Computed values

At the PBEsol level, a nanosheet of PtOF2 shows an electron affinity of 8.13 eV.
At the PBEsol+DMFT level, ZrTi2PdO (space group No. 140) shows a largest lasting magnetic moment of any d shell in the paramagnetic regime of 0.275 Bohr magnetons and a largest instantaneous d-shell magnetic moment of 1.632 Bohr magnetons.
At the MS2 level, a nanosheet of LiScI4 (space group No. 12) (2 layers) (remark: doubtful) shows an average electron effective mass of 0.83 m_e.
At the LDA level, MnCu2Al Heusler alloy(110) surface (8.3 Å film) (remark: doubtful) shows a spin polarization ratio near the Fermi energy of -22.04 %.
According to r²SCAN, a neutral strontium vacancy (V(Sr)) in LiSr2AgO4 (space group No. 123) (32-atom cell, from the pure elements) has a defect formation energy of 9.19 eV.
At the r²SCAN level, a neutral rhodium vacancy (V(Rh)) (5-fold site) in Sr2Rh3PtGa4 (space group No. 115) (30-atom cell) shows a mean outward NN displacement Δr around the defect of 0.039 Å and a largest atomic shift in the host crystal of 0.163 Å.
At the optB88-vdW level, Mn2Co3Al (space group No. 65) shows a net magnetization of 1.34 μB per atom.
At the r²SCAN level, a calcium-on-lanthanum substitution (Ca(La)) in LaPdP (space group No. 194) (1 in 8) (remark: doubtful: the k-mesh, or the interpolation on it, may be too coarse) shows a c of 8.015 Å.
According to r²SCAN, CsMoTeO6(11-20) surface (space group No. 149) (8.0 Å film) (remark: doubtful: the cells may differ in a second way, such as a distortion that only some of them made, so their differences needn't come from the stated change) has a calculated electronic band gap of 0.00 eV.
At the HSE06 level, a neutral gold-on-silver antisite (Au(Ag)) (next to 4 Te) in AuAg5Te8 (space group No. 82) (28-atom cell, from the pure elements) (remark: doubtful: it includes the strain energy of another functional's geometry) shows a defect formation energy of 0.36 eV.
At the MACE-MPA-0 (machine-learned potential) level, a rhodium-on-magnesium substitution (Rh(Mg)) in chalcopyrite MgSiP2 (space group No. 122) (1 in 16) shows a substitution energy E_sub of 1.04 eV.
According to PET-OMat-S (machine-learned potential), Mn3Ga2Al(100) surface (space group No. 65) (5.7 Å film) has a surface energy γ of 1.48 J/m².
At the TM level, a neutral Ta vacancy in Hf2TaGe2 (space group P4/mbm) (30-atom cell, from the pure elements) (remark: doubtful: it includes the strain energy of another functional's geometry) shows a defect formation energy of 2.98 eV.
At the PBEsol level, La4Cu2O (space group No. 139) shows a calculated electronic band gap of 0.00 eV.
At the r2SCAN+rVV10 level, a neutral strontium vacancy (V(Sr)) in SrCaNI (space group No. 160) (28-atom cell) shows a M_tot per cell of 2 Bohr magnetons and a maximum local spin moment of 0.579 Bohr magnetons.
At the HSE06 level, Na2Li2SrP2(11-20) surface (space group No. 166) (8.8 Å film) shows an electron affinity of 2.30 eV.
At the AFQMC level, MgZnC2N4 (space group No. 10) shows a cohesive energy per atom of 5.060 eV atom⁻¹.
At the PBEsol level, a neutral magnesium vacancy (V(Mg)) in MgLa2CBi (space group No. 123) (40-atom cell, from the pure elements) (remark: doubtful) shows a defect formation energy of 0.86 eV.
At the PET-OMAD-S (machine-learned potential) level, Li6Ba4TaNbN8 (space group C2) shows a volume of 15.1 Å^3/atom.
According to v2-sregTM, As substituting for P in Sr3MgP (space group Pm-3m) (1 in 8) has a density of electronic states g(E) within roughly 0.4 eV on either side of the Fermi level of 0.880 states/eV per atom.
According to PBEsol, the (010) surface of Rb2Pd3S4 (space group Fddd) (5.4 Å film) has a surface energy γ of 0.79 J/m².
According to SevenNet-l3i5 (machine-learned potential), VPd2Zn (space group No. 123) has a wavenumber of the lowest-lying optical phonon at the Brillouin zone centre (negative if imaginary) of 83.15 1/cm.
At the PET-OMAD-S+D3(BJ) (machine-learned potential) level, a sheet of Zn2In2S5 (space group R3m) (1 layer) shows a cleaving energy of 0.96 J/m².
According to r²SCAN, NiSiP2 (space group No. 115) has a unit cell dimension a of 3.479 Å and a c of 5.515 Å.